Simulation summary

[transition-state theory on optB88-vdW//r2SCAN+rVV10] bare W(110), HfCl4 adsorbed, 1.13 nm² cell (remark: not checked against measurements): activation energy for molecular desorption from the Arrhenius equation at 250 °C = 2.60 eV, 150 °C rate constant for desorption as the intact molecule, as log10(k/s⁻¹) = -13.5, 250 °C rate constant for desorption as the intact molecule, as log10(k/s⁻¹) = -7.6, 350 °C rate constant for desorption as the intact molecule, as log10(k/s⁻¹) = -3.6, 450 °C rate constant for desorption as the intact molecule, as log10(k/s⁻¹) = -0.7
[harmonic transition-state theory on RPBE//rev-vdW-DF2] reaction Al(CH3CH(CH2)CH3)(EtCp)* → Al(CH3CH(CH2)CH3)* + (EtCp)* on Al/Ni-terminated NiAl(110): log10(k_1/s⁻¹), forward step, T = 200 °C = 5.3, log10(k_1/s⁻¹), forward step, T = 300 °C = 6.5, log10(k_1/s⁻¹), forward step, T = 400 °C = 7.4, log10 of the reverse rate constant in s⁻¹ at 300 °C, per site at unit coverages = 7.3
[PBEsol on HSE06 geometries] amorphous HfO2 on amorphous In2O3, O vacancy with added 2 F (charge 0; 0.8 Å into the amorphous In2O3 from the interface; nearest its centre are F at 1.1 Å, F at 1.4 Å and In at 1.8 Å) in a stack (remark: atoms' shifts narrowly missed their lab check; one small model of the interface): defect-induced In 3d BE shift in the initial-state approximation (one atom, 1.8 Å from the defect center) = 0.11 eV, defect-induced In 3d BE shift in the initial-state approximation (one atom, 2.0 Å from the defect center) = 0.09 eV, defect-induced O 1s BE shift in the initial-state approximation (one atom, 2.7 Å from the defect center) = -0.06 eV, defect-induced Hf 4f BE shift in the initial-state approximation (one atom, 2.8 Å from the defect center) = 0.21 eV, defect-induced O 1s BE shift without final-state effects (one atom 2.8 Å from the defect center, 3rd highest signed value of the 3 site types there) = -0.01 eV, initial-state contribution to the defect-induced O 1s binding-energy shift ΔE_B of an individual atom 2.8 Å from the defect center (algebraically 2nd highest of 3 distinct shifts at that distance) = 0.06 eV
[r2SCAN+rVV10] a free-standing (101) film of 8 cation layers cut from polar orthorhombic (Pca21) HfO2, polar axis c, 1×2 cell, with 3 × (F⁻ added on the positive face and O replaced by F on the negative face) per 73 Å² cell (remark: not checked against measurements): average nearest-neighbour bond length in cation plane 1 starting from the polarisation's positive face = 2.055 angstrom, average nearest-neighbour bond length in cation plane 2 starting from the polarisation's positive face = 2.140 angstrom, average nearest-neighbour bond length in cation plane 3 starting from the polarisation's positive face = 2.135 angstrom, average nearest-neighbour bond length in cation plane 4 starting from the polarisation's positive face = 2.143 angstrom, average nearest-neighbour bond length in cation plane 5 starting from the polarisation's positive face = 2.130 angstrom, average nearest-neighbour bond length in cation plane 6 starting from the polarisation's positive face = 2.126 angstrom
[r2SCAN molecular dynamics] clean Cu(111) surface, one impact of a neutral 25 eV H atom, incident along the normal, on a line that passes 0.71 Å from Cu at the top and 1.90 Å from Cu at the top, slab at 0 K, depths below the host's highest atom, negative above it (remark: the total energy wasn't well conserved; one trajectory, not a mean; leaves out the loss to the electrons, which may be larger): lattice kinetic energy of the slab at time 5.7 fs = 0.26 eV, lattice kinetic energy of the slab at time 6.6 fs = 0.26 eV, lattice kinetic energy of the slab at time 12 fs = 0.29 eV, lattice kinetic energy of the slab at time 16.8 fs = 0.54 eV, lattice kinetic energy of the slab at time 21.7 fs = 0.98 eV, lattice kinetic energy of the slab at time 23.5 fs = 1.12 eV
[r2SCAN with HSE06 band edges] WO₃ (tungsten trioxide) in P2₁/c, In atom occupying a W lattice site (remark: the host's gap is unsure; the carriers probably lie mostly on the host's atoms): (+1/0) donor level above the valence band = 1.31 eV, donor ionization energy (+1/0) = 1.79 eV
[LAK on r2SCAN geometries] a-InGaZnO (In:Ga:Zn = 10:1:1), In atom (bonded to 5 O; to 6 O without the defect; 2.34 Å from the defect) at an O vacancy holding two H (charge +2; as one H on metal and a hydroxyl; the missing O was bonded to 4 In; nearest metals In at 2.1 Å, In at 2.2 Å, In at 2.3 Å, In at 2.3 Å and In at 3.4 Å) (remark: such values missed their lab check, which had only other elements; a learned potential made the glass): quadrupole coupling constant C_Q of ¹¹⁵In = 269 MHz
[binary-encounter-Bethe (BEB) theory on Hartree-Fock orbitals with an ωB97M-V threshold] gaseous NiHCl, name: chlorohydridonickel (remark: not checked against measurements; Hartree-Fock's electronic state may differ from DFT's): total electron-impact ionization cross section at the peak = 6.61 Å², incident electron energy at maximum ionization cross section = 73 eV
[HISS + transition-state theory with a kT/h prefactor] an O vacancy near the interface of orthorhombic Hf0.5Zr0.5O2(100) on amorphous Al2O3, 0.7 Å into the amorphous Al2O3 from interface 1, total charge +1, reaction: H in the O vacancy → the vacancy + H on a nearby anion (remark: one path at one site in one model; not checked against measurements): log₁₀ of the forward reaction rate (s⁻¹) including zero-point energy at 125 °C = -34.4, log₁₀ of the forward reaction rate (s⁻¹) including zero-point energy at 400 °C = -14.9, base-10 logarithm of the reverse rate constant (s⁻¹) including zero-point energy at 125 °C = 9.1, base-10 logarithm of the reverse rate constant (s⁻¹) including zero-point energy at 400 °C = 10.9
[rev-vdW-DF2//r2SCAN+rVV10] bare (100) facet of CaO, reaction Ca* + 2 H(Me2amd)(g) → Ca vacancy holding 2 H + Ca(Me2amd)2(g) (Me2amd = N,N'-dimethylacetamidinate) at a top Ca atom (originally bonded to 5 O), 1.37 nm² cell (remark: r2SCAN+rVV10 missed its lab check on which materials etch): overall energy of reaction per atom etched = 1.26 eV
[r2SCAN+rVV10] (2×2)-O_hcp/Ru(0001) at θ_O = 0.25, surface Ru atom (bonded to 9 Ru, and to O of the adsorbate; 1.2 Å below the adsorbate-free surface's top heavy atom) beside intact adsorbed acetylacetone (enol), coverage 0.99 per nm²: length of the shortest ruthenium–ruthenium bond = 2.59 angstrom, upper end of the Ru–Ru bond-length range = 2.72 angstrom, d(Ru–O_ads) = 2.17 angstrom
[scalar-relativistic r2SCAN] isolated neutral In–Xe atom pair, lowest electronic state found, the interaction energy over the bare nuclei's repulsion (remark: not checked against measurements): screening function of the repulsive pair potential at 1.4 Å = 0.00230, screening function of the repulsive pair potential at 1.5 Å = 0.00174, screening function of the repulsive pair potential at 1.6 Å = 0.00132, screening function of the repulsive pair potential at 1.8 Å = 0.000758, screening function of the repulsive pair potential at 2 Å = 0.000435, screening function of the repulsive pair potential at 2.2 Å = 0.000248
[HSE06] Cl on S's site beside a vacancy of S across the layer in free-standing monolayer 2H-WS₂ (remark: such sites, shapes and spins missed their lab check): overall spin moment when the charge is +1 = 0.0 μ_B, Cl–W bond length to the nearest neighbor (q = +1) = 2.43 angstrom, atomic charge of Cl by Bader partitioning, total charge +1 = -0.53 e, overall spin moment when the charge is 0 = 1 μ_B, Cl–W bond length to the nearest neighbor (q = 0) = 2.43 angstrom, atomic charge of Cl by Bader partitioning, total charge 0 = -0.55 e
[RPBE//rev-vdW-DF2] Hf(HI)NI adsorbed on Hf/N-terminated HfN(100) (remark: the same calculation in rev-vdW-DF2 missed its lab check; the program warned about an electronic state): ΔE_f [Hf(s), HI(g), NH₃(g), H₂(g) reference] = -2.12 eV
[one-shot HSE06 on r2SCAN+rVV10 orbitals and geometries] anatase TiO₂ (001) (bulk I41/amd, free-standing slab, 8 cation layers), bare (remark: not checked against measurements; the k-mesh can miss a band edge): VBM depth below the mean vacuum level of the two faces = 7.51 eV
[HSE06] H_i point defect near the interface of a-Al₂O₃ on a-InGa₃Zn₂O₈, 0.9 Å into the amorphous InGa3Zn2O8 from interface 1, bonded to 1 O at charge +1, bonded to 1 Ga + 1 Zn at charge -1 (remark: one site in one model; shallow levels aren't counted): stable charge state q for any E_F in the a-InGa₃Zn₂O₈ gap = 1 e